Computed values

Mo((CH3)3CN)2(N(CH3)2)2 adsorbed on Mo(110) precovered with 4.6 H per nm², supercell area of 1.75 nm² / rev-vdW-DF2 (remark: this method missed its lab check on clean surfaces) / adsorption energy E_ads (negative = bound) -4.60 eV / adsorption energy penalty vs. the clean surface (positive = weaker binding) 0.08 eV